C on Ga's site with added H near the interface of Al2O3 on GaN(0001), 1.3 Å into the GaN from interface 1, the Ga face, (0001), of GaN against Al2O3 by TASK (remark: one site in one model; one charge is only metastable; the same calculation in HSE06 missed its lab check) -> energy of the 0/-1 transition level relative to the valence-band edge of GaN 3.29 eV
interstitial H near the Al<sub>2</sub>SiO<sub>5</sub>/GaN(0001) interface, 3.9 Å into the GaN from interface 1, the Ga face, (0001), of GaN against Al2SiO5, bonded to 1 N at charge +1, bonded to 3 Ga at charge -1 by TASK (remark: one site in one model; its depth differs with its charge; the same calculation in HSE06 missed its lab check) -> energy of the +1/-1 transition level relative to the valence-band edge of GaN 2.39 eV
an N vacancy near the interface of SiO2 on GaN(1-100), 3.3 Å into the GaN from interface 1, at a site bonded to 4 Ga by r2SCAN (remark: one site in one model; one charge is only metastable; the same calculation in HSE06 missed its lab check) -> energy of the +1/0 transition level relative to the valence-band edge of GaN 2.39 eV, energy of the 0/-1 transition level relative to the valence-band edge of GaN 2.52 eV
O-vacancy defect near the interface between HfO<sub>2</sub> and GaN(0001), 3.0 Å into the amorphous HfO2 from interface 1, the Ga face, (0001), of GaN against HfO2, at a site bonded to 3 Hf by HSE06 (remark: one site in one model; one charge is only metastable; the glass itself may hold the carrier; the defect moves or rebonds away from this site; a lower structure may be missing; this method missed its lab check) -> energy of the +2/0 transition level relative to the valence-band edge of GaN 3.89 eV, (+2/0) charge transition level below the CBM of GaN -0.67 eV, +2/0 CTL referenced to the VBM of amorphous HfO<sub>2</sub> 4.79 eV, (+2/0) charge transition level below the CBM of amorphous HfO<sub>2</sub> 0.77 eV